DFT results

monoclinic Cl3H2Rb in C2/c, #15 / r2SCAN + spin-orbit coupling / r2SCAN band gap with spin-orbit coupling 6.19 eV
trigonal CeCrO8P2 in P-3, #147 / r2SCAN+U / formation energy -2.89 eV atom⁻¹